Na2NpSe3 in No. 12 was studied in hybrid DFT (HSE06), where its theoretical electronic band gap equals 2.3 eV.
Sc7BBr12 in R-3 was studied in hybrid DFT (HSE06), where its theoretical electronic band gap equals 0.8 eV.
Within DFT (r2SCAN), YPSe in No. 11 is found to have a modulus of elasticity in shear of 52.9 GPa, a Young modulus of 130 GPa, a lateral contraction ratio ν of 0.23, a volumetric mass density of 5.16 g/cm3, a bulk modulus (K) of 80.3 GPa and a Ranganathan–Ostoja-Starzewski anisotropy index of 0.43.
C5H5N5O2 in No. 2 was studied in r2SCAN+rVV10, where its m*_DOS (electrons) equals 7.7 m0, its NC (300 K) equals 5.4e+20 per cm³, its gap to the next-higher conduction band equals 0.10 eV, its hole effective mass mp* equals 11 m0, its density-of-states mass md* for holes equals 7.9 m0 and its 300 K effective density of valence-band states NV equals 5.5e+20 per cm³.
Within r2SCAN+rVV10, In2(C2O4)3·6H2O in No. 14 is found to have a ΔEf of -1.2 eV/atom.
RbPuF6 in No. 148 was studied in hybrid DFT (HSE06), where its theoretical direct band gap equals 3.78 eV.
Y6NiTe5 in No. 12 was studied in r2SCAN+rVV10, where its real permittivity ε′ at 633 nm equals 5.7 and its optical dielectric constant (imaginary part, 633 nm) equals 4.8.
Within r2SCAN+U+rVV10, Tl3Mn2Cl7 in I4/mmm is found to have a ΔEf of -1.4 eV/atom.